Simulation summary

When electrons in Ca4SnSe5 (C2/m) is calculated with HSE06 + SOC, the highest power factor over relaxation time (with a coefficient of at least 100 microvolt per K, 600 K) is 31 ×10¹⁰ W/(m K² s).